First-principles data

LiZrSe₂ (P-3m1) by DFT-r2SCAN -> Li-site Vzz -0.04 ×10²¹ V/m², Zr-site Vzz -3.90 ×10²¹ V/m², asymmetry parameter of the electric field gradient at Zr 0.00, magnitude of CQ(Zr) 16.6 MHz, highest-frequency Zr NQR line 4.97 MHz, Se-site Vzz 1.14 ×10²¹ V/m²
BaSnH₂Cl₈ (P-1) by r2SCAN + spin-orbit coupling -> magnitude of the valence-band spin splitting 0.00 meV, k-linear spin-splitting coefficient of the valence band 0.00 eV Å, spin-orbit-induced spin splitting in the conduction band 0.00 meV, conduction-band spin-splitting coefficient α 0.00 eV Å